Calculated properties

Ca₂CdGe [#69] was studied in PBE, where its a equals 7.933 Å, its cell length b equals 10.15 Å, its lattice constant c equals 10.19 Å, its density equals 4.294 g cm⁻³ and its mean nearest-neighbour distance equals 3.180 Å.

Within PBE, BaCuIrAs₂ [#119] is found to have a density of 8.229 g cm⁻³, a mean nearest-neighbour distance of 2.675 Å, an a of 4.218 Å and an average of the 4 shortest interatomic distances from the Ir site of 2.475 Å.